Relaxed structures from a DFT study of these cases:
- H2 adsorbed on amorphous HfO2 with 6.7 OH per nm², carrying the product of O-H* + Ru(PhEt)(Et-chd) → O-Ru(PhEt)(Et-chd·H)*
- the reaction Ru(PhEt)(Et-chd·H)* + H2 → RuH(PhEt)* + Et-chd·H2 on amorphous HfO2 with 6.7 OH per nm², carrying the product of O-H* + Ru(PhEt)(Et-chd) → O-Ru(PhEt)(Et-chd·H)*
- the reaction Ru(PhEt)(Et-chd·H)* + H2 → Ru(Et-chd·H)(H2)* + PhEt (with further changes of bonds) on amorphous HfO2 with 6.7 OH per nm², carrying the product of O-H* + Ru(PhEt)(Et-chd) → O-Ru(PhEt)(Et-chd·H)*
- the reaction Ru(PhEt)(Et-chd·H)* + H2 → RuH(PhEt)(Et-chd·H)* + H* (with that H on an atom that held the fragment) on amorphous HfO2 with 6.7 OH per nm², carrying the product of O-H* + Ru(PhEt)(Et-chd) → O-Ru(PhEt)(Et-chd·H)*

They can include metastable forms and reference structures, such as a clean host or a free molecule. Learned potentials proposed many of the starting structures, and made any amorphous part.

A slab (C8H24Hf28O63Ru), relaxed in r2SCAN+rVV10 with the first 49 atoms held:
124
Lattice="11.0452 0 0 -0.3012 10.8186 0 0 0 32.5" pbc="T T F"
H 3.936 6.808 6
O 4.147 7.473 6.655
H 0.503 1.544 7.021
H 2.618 3.776 7.005
O 1.034 0.885 7.479
O 1.971 3.436 7.627
H 6.892 8.544 7.691
O 1.544 9.102 7.869
O 9.528 8.735 8.066
Hf 3.057 7.979 8.209
H 4.377 10.627 8.22
O 2.018 6.307 8.3
O 4.565 9.685 8.312
O 6.901 8.257 8.61
Hf -0.088 9.996 8.559
O 10.165 4.413 8.75
Hf 2.333 1.742 8.914
O 4.261 1.958 8.916
Hf 1.026 4.792 8.981
H 6.879 6.044 8.958
O 9.872 0.572 9.287
O 6.962 5.309 9.578
O 7.571 2.533 9.751
Hf 8.725 8.243 9.782
O 1.72 0.124 9.932
Hf 5.617 9.168 10.042
O 1.548 3.061 10.13
Hf 8.717 4.309 10.109
O 3.958 7.954 10.117
Hf 5.618 2.347 10.356
O 9.403 6.454 10.389
O 10.53 9.066 10.431
O 5.564 0.263 10.567
Hf 8.797 1.012 10.78
O 7.66 9.826 10.836
O 0.983 5.385 10.872
O 5.046 4.194 10.951
O 6.887 7.56 10.973
O 9.74 2.813 11.216
Hf 6.206 5.764 11.69
O 1.466 8.172 11.661
Hf 0.733 10.249 11.7
Hf -0.152 6.857 11.828
Hf 0.517 3.438 11.92
O 7.726 4.499 11.956
O 4.279 2.079 12.061
O 6.846 1.814 12.203
Hf 3.387 7.977 12.179
O 5.192 9.052 12.168
O 9.966 0.176 12.263
O 4.183 6.124 12.346
O 0.998 1.49 12.356
O 10.284 5.046 12.598
O 2.776 10.176 12.559
Hf 5.186 0.312 12.653
Hf 7.397 8.699 12.74
Hf 4.033 3.964 12.817
O 9.419 8.098 12.807
O 2.062 4.009 13.132
O 6.765 6.901 13.475
O 6.735 10.464 13.474
Hf 7.467 3.156 13.59
O 5.803 4.332 13.614
O 0.444 9.905 13.734
O 0.4 6.858 13.938
Hf 10.783 1.066 13.994
O -0.071 3.161 14.195
O 3.004 8.079 14.249
O 8.847 1.747 14.287
O 4.176 10.8 14.537
Hf 10.23 5.158 14.583
Hf 2.256 10.043 14.747
O 3.845 2.791 14.799
O 8.289 4.712 14.815
Hf 10.17 8.604 14.76
O 6.45 1.818 14.901
H 5.789 4.985 14.908
O 7.943 8.785 14.856
Hf 7.895 0.175 15.148
O 1.538 1.231 15.089
Hf 1.851 3.339 15.084
O 3.22 5.166 15.111
Hf 1.949 6.771 15.402
Hf 7.445 6.756 15.389
O 9.616 10.532 15.395
O 9.481 6.85 15.639
O 0.757 5.009 15.847
O 5.871 5.432 15.841
Hf 4.758 1.461 15.929
O 0.999 8.608 15.874
H 8.123 2.204 16.653
O 3.057 10.794 16.696
O 6.442 0.107 16.77
Hf 4.297 4.677 16.866
O 6.73 7.733 17.011
O 2.612 3.302 17.118
O 3.019 6.48 17.192
H 6.055 10.069 17.22
H 2.677 0.185 17.341
O 5.36 2.877 17.305
H 8.1 5.173 17.298
H 0.04 1.434 17.43
H 10.587 3.921 17.582
H 6.15 7.248 17.609
Ru 7.2 1.879 17.838
H 1.998 3.499 17.832
C 10.173 1.838 17.858
C 9.905 3.154 17.933
H 3.084 6.907 18.048
H 8.96 10.685 18.188
C 9.133 0.932 18.349
C 8.213 4.996 18.372
H 10.188 5.92 18.441
C 8.614 3.559 18.514
O 4.734 5.364 18.7
H 7.228 5.162 18.812
H 8.854 7.001 18.821
C 9.225 5.984 18.951
H 5.249 4.743 19.223
C 8.356 1.346 19.478
C 8.079 2.749 19.553
H 9.383 5.8 20.016
H 7.944 0.636 20.186
H 7.413 3.16 20.306

A slab (C16H36Hf28O63Ru), relaxed in r2SCAN+rVV10 with the first 49 atoms held:
144
Lattice="11.0452 0 0 -0.3012 10.8186 0 0 0 32.5" pbc="T T F"
H 3.936 6.808 6
O 4.146 7.474 6.655
H 0.503 1.544 7.021
H 2.618 3.776 7.006
O 1.034 0.885 7.479
O 1.971 3.436 7.627
H 6.892 8.544 7.691
O 1.544 9.102 7.87
O 9.528 8.735 8.066
Hf 3.057 7.979 8.209
H 4.377 10.627 8.22
O 2.018 6.307 8.3
O 4.565 9.685 8.312
O 6.901 8.256 8.61
Hf -0.088 9.996 8.558
O 10.165 4.413 8.75
Hf 2.333 1.742 8.914
O 4.261 1.958 8.916
Hf 1.026 4.792 8.981
H 6.879 6.044 8.958
O 9.872 0.572 9.287
O 6.962 5.309 9.578
O 7.57 2.533 9.751
Hf 8.725 8.243 9.782
O 1.72 0.124 9.932
Hf 5.617 9.168 10.042
O 1.548 3.061 10.13
Hf 8.717 4.309 10.109
O 3.958 7.954 10.117
Hf 5.618 2.347 10.356
O 9.403 6.454 10.39
O 10.53 9.066 10.431
O 5.564 0.263 10.567
Hf 8.797 1.012 10.78
O 7.66 9.826 10.836
O 0.983 5.385 10.872
O 5.046 4.194 10.951
O 6.887 7.56 10.973
O 9.74 2.813 11.216
Hf 6.206 5.764 11.69
O 1.466 8.172 11.661
Hf 0.732 10.249 11.7
Hf -0.152 6.857 11.828
Hf 0.517 3.438 11.92
O 7.726 4.499 11.956
O 4.279 2.08 12.061
O 6.846 1.814 12.203
Hf 3.387 7.977 12.179
O 5.192 9.052 12.168
O 9.954 0.163 12.267
O 0.98 1.476 12.342
O 4.176 6.112 12.332
O 2.803 10.178 12.548
Hf 5.134 0.299 12.646
O 10.297 5.036 12.594
Hf 7.387 8.695 12.738
Hf 4.029 4.004 12.779
O 9.412 8.089 12.795
O 2.088 3.867 13.152
O 6.737 6.882 13.463
O 6.692 10.46 13.469
Hf 7.484 3.124 13.589
O 5.78 4.236 13.622
O 0.46 9.908 13.731
O 0.402 6.866 13.914
Hf 10.794 1.063 13.995
O -0.066 3.156 14.234
O 3.034 8.115 14.24
O 8.866 1.735 14.267
O 4.428 0.21 14.535
Hf 10.242 5.157 14.579
O 8.289 4.707 14.799
Hf 10.182 8.596 14.758
O 7.938 8.757 14.834
Hf 2.277 10.104 14.757
H 5.806 4.885 14.931
O 3.216 5.17 15.001
Hf 7.906 0.121 15.119
O 1.569 1.219 15.082
O 6.592 1.87 15.129
Hf 1.876 3.323 15.159
O 3.895 2.83 15.292
Hf 7.437 6.705 15.367
Hf 1.961 6.793 15.368
O 9.626 10.517 15.402
O 9.473 6.839 15.626
O 0.758 5.052 15.823
O 5.894 5.333 15.848
O 0.998 8.608 15.86
Hf 4.967 1.368 16.169
H 7.961 3.324 16.515
O 3.154 10.633 16.701
O 6.24 10.608 16.655
Hf 4.221 4.618 16.813
H 6.145 9.664 16.887
O 6.706 7.606 17.017
O 2.99 6.465 17.14
O 2.341 3.591 17.25
H 8.971 1.203 17.468
H 2.578 10.574 17.468
O 5.12 2.857 17.599
C 8.114 3.2 17.577
H 1.673 4.202 17.585
H 6.068 7.115 17.556
H 7.343 5.185 18.005
H 3.183 6.887 17.979
C 8.615 2.012 18.094
C 7.762 4.282 18.432
O 4.842 5.525 18.529
H 3.26 1.408 18.613
H 5.018 10.791 18.893
H 5.329 4.916 19.095
Ru 6.52 2.516 19.165
C 5.14 0.833 19.536
C 8.594 1.859 19.501
H 3.367 3.503 19.459
H 8.998 6.727 19.549
C 3.724 1.371 19.598
C 7.925 4.206 19.827
H 8.894 0.914 19.931
H 3.131 0.671 20.202
C 3.708 2.787 20.202
H 7 10.173 20.181
H 6.785 5.925 20.34
C 8.317 2.958 20.366
C 8.875 6.382 20.577
C 5.981 0.972 20.656
C 5.105 3.094 20.677
C 7.691 5.415 20.679
H 9.805 5.905 20.891
H 5.237 4.117 21.038
H 3.012 2.841 21.051
C 6.604 10.68 21.066
H 8.708 7.256 21.209
H 8.402 2.837 21.439
H 5.019 9.226 21.368
H 7.753 0.25 21.64
C 5.527 2.007 21.66
H 7.532 5.11 21.717
C 5.844 9.667 21.929
H 4.712 1.662 22.32
H 6.36 2.31 22.299
H 6.504 8.86 22.251
H 5.431 10.14 22.823
